| Crystal | Space group | lab value | Method | Remark | Energy of formation [eV/atom] |
|---|---|---|---|---|---|
| Sr2Bi2S5 | C2/m | - | PBEsol | - | -1.12 |
| CdSe | R3m | CdSe (α, P63mc): formation enthalpy -146.8 kJ/mol (298.15 K, Knudsen/torsion effusion) | r²SCAN+SOC | doubtful: it includes the strain energy of another functional's geometry | -0.76 |
| Ba₂HFI₂ | P-4m2 | - | PBEsol | - | -2.21 |
| ordered Sn₀.₂₅Ge₀.₇₅ | Pmn2₁ | - | AM05 | doubtful: it includes the strain energy of another functional's geometry | 0.05 |
| InAl₂N₃ | Imm2 | - | PBEsol | - | -0.94 |
| Zr₃Rh₂In₃ | P-62m | - | PET-OMAD-S (machine-learned potential) | - | -0.63 |
| CaZn₂Cu₄ | I4/mmm | - | r2SCAN | - | -0.13 |
| ScAuTe₂ | R-3m | - | PET-OMat-S (machine-learned potential) | - | -0.73 |